DFT results

r2SCAN meta-GGA predicts that N3Ni3Sc2Ti4 (C2/c, #15) has a N 2p PDOS per atom integrated over occupied states of 4.1 and an occupied N 2p band center relative to the Fermi level of -5.07 eV.

r2SCAN meta-GGA gives Ni2PtSc4Zn (R-3m, #166) a Sc 3d PDOS per atom integrated over occupied states of 2.0, an occupied Sc 3d band center relative to the Fermi level of -2.26 eV, a Ni 3d PDOS per atom integrated over occupied states of 8.9, an occupied Ni 3d band center relative to the Fermi level of -2.07 eV, a Pt 5d PDOS per atom integrated over occupied states of 9.0 and an occupied Pt 5d band center relative to the Fermi level of -4.20 eV.

r2SCAN meta-GGA gives Au2Pd3Sn (Cmmm, #65) a heat of formation of -0.3 eV per atom.

r2SCAN meta-GGA predicts that Sr2Rh3PtAs4 (P-4m2) has a ħω_p of 4.09 eV, an RMS Fermi velocity of 4.57 ×10⁵ m/s, a product of electrical resistivity ρ and carrier mean free path λ of 14.3 ×10⁻¹⁶ Ω m², a minimum plasma frequency of 2.52 eV, a largest principal plasma frequency of 4.68 eV and a ρλ product along the best axis of 10.7 ×10⁻¹⁶ Ω m².

r2SCAN meta-GGA gives AgCa3O4 (Cmmm, #65) a cell volume per atom of 14 Å^3/atom.

r2SCAN meta-GGA gives In7SnSr2 (P-4m2, #115) an electronic density of states at the Fermi level N(EF) of 0.25 per eV per atom.

r2SCAN meta-GGA gives Ga3N3OZn (P1, #1) a band gap pressure coefficient of 26.0 meV/GPa, a calculated derivative of the band gap with respect to ln V of -4.70 eV, a calculated change in the smallest direct energy gap per unit volumetric strain of -4.70 eV and a bulk modulus of 181 GPa.

r2SCAN meta-GGA predicts that CaF6LiRb2 (P4/mmm, #123) has a cell volume per atom of 16 Å^3/atom.